DFT results

[r2SCAN+rVV10] Ge(100)-p(2×2) with tilted dimers and no adsorbates, reaction Ti(NMe2)3* → Ti(NMe2)2* + NMe2* (further dissociation; following Ti(NMe2)4 → Ti(NMe2)3* + NMe2*; the grafted Ti is bonded to one Ge of the surface), A = 1.28 nm² per surface cell (remark: the reference surface isn't in its lowest form): r(N-Ge), bond formed, in the product geometry = 1.97 Å